DFT results

[DFT-r2SCAN] MgZrIrIn [F4̄3m, no. 216], (110) surface, slab thickness = 6.9 Å: work function Φ = 3.91 eV
[r2SCAN+D3(BJ)] ordered Hf₀.₆Ti₀.₄Se₂ [P3̄m1, no. 164], point defect V_{Se}⁰ (site 2 of 5), 45-atom supercell, elemental reference states: E_form = 2.25 eV
[rev-vdW-DF2] ScTaS₄ [P2/m, no. 10]: volume per atom = 20.7 Å^3/atom
[DFT-HSE06] Pt₃In₂ [P6₃/mmc, no. 194], point defect Ag_{In} (site 2 of 3), site fraction 1/16: energy of substitution = 2.35 eV
[DFT-r2SCAN] ordered Ta₇Si₀.₅Ge₀.₅ [Cmmm, no. 65]: ΔHf = -0.03 eV/atom
[DFT-HSE06] Ga₇N₂P₃As₂ [P1, no. 1], point defect S_{N} (site 2 of 2), site fraction 1/4: calculated largest energy gap near the Fermi level = 0.788 eV, calculated energy gap between occupied and unoccupied states = 0.000 eV
[DFT-HSE06] YLu5Ru4Ni2 [I4/mmm]: calculated energy gap = 0.00 eV
[WC] ordered K₀.₅Rb₀.₅AgO₂ [Amm2, no. 38]: calculated energy gap = 1.02 eV
[DFT-PBEsol] Co3Ga2 [P4/mmm]: net magnetization = 0.42 μ_B/atom
[DFT-HSE06] Sr2PdTeO6 [C2/m]: calculated largest energy gap near the Fermi level = 3.222 eV, calculated energy gap between occupied and unoccupied states = 3.222 eV
[DFT-PBEsol] MnGa₂O₄ [I4̄, no. 82], point defect Fe_{Mn}, site fraction 1/5: net spin magnetisation per cell = 24.07 Bohr magnetons, highest spin magnetic moment among all atomic sites = 4.083 Bohr magnetons
[DFT-HSE06] Mn₂Fe₅ [P1̄, no. 2], (001) surface, slab thickness = 12.3 Å (remark: doubtful): spin polarisation in the vicinity of the Fermi level = -35.96 %
[WC] stannite Cu2ZnGeSe4 [I-42m], Sn substituting for Zn, 1 in 4 (remark: doubtful: it includes the strain energy of another functional's geometry): energy of substitution = 1.24 eV
[SevenNet-0 (machine-learned potential)] VNi₅ [C2/m, no. 12]: ΔHf = -0.18 eV/atom
[PBEsol+DMFT] RuCo₂CuAl₄ [I4/mmm, no. 139], (100) surface, slab thickness = 5.9 Å: largest lasting magnetic moment of any d shell in the paramagnetic regime = 0.496 Bohr magnetons, largest instantaneous d-shell moment m_inst = 1.422 Bohr magnetons, quasiparticle mass enhancement 1/Z = 1.565
[HSE06+D3] HfSeH₂ [R3̄m, no. 166], 2D slab, thickness 1 layer: calculated energy gap = 1.50 eV
[r2SCAN+D4] Ag2InGaSe2Te2 [C2], (100) surface, 12.5 Å film (remark: doubtful: it includes the strain energy of another functional's geometry): surface formation energy = 0.64 J/m²
[DFT-HSE06] ordered Ga₀.₂Al₀.₈P₀.₄As₀.₆ [I4̄m2, no. 119], (100) surface, slab thickness = 5.9 Å: valence band maximum below the vacuum level = 5.87 eV
[DFT-HSE06] Ti6PtTe2 [P-62m]: electronic density of states near the Fermi level (within about 0.4 eV) = 0.470 states/eV per atom
[DFT-HSE06] Na2ThF6 [P321], (10-10) surface, 20.7 Å film: average distance from each atom to its closest neighbor = 2.277 Å, film thickness (nucleus to nucleus) = 19.19 Å, smallest interatomic separation = 2.203 Å
[DFT-r2SCAN] Li₂ScMnS₄ [P2/m, no. 10], point defect Cd_{Sc}, site fraction 1/4: electronic density of states near the Fermi level (within about 0.4 eV) = 0.190 states/eV per atom, spin polarisation in the vicinity of the Fermi level = 96.67 %, net spin magnetisation per cell = 15 Bohr magnetons, highest spin magnetic moment among all atomic sites = 3.776 Bohr magnetons
[r2SCAN+D3(BJ)-ATM] RbSnCl3 [P21/m], (100) surface, 16.5 Å film: surface formation energy = 0.19 J/m²
[HSEsol] ordered In₀.₂₅Al₀.₇₅P₀.₇₅Sb₀.₂₅ [R3m, no. 160], (112̄0) surface, slab thickness = 6.1 Å: calculated minimum direct band gap = 0.731 eV
[DFT-PBEsol] SrPd₂As₄ [I4/mmm, no. 139]: bulk elastic modulus = 80 GPa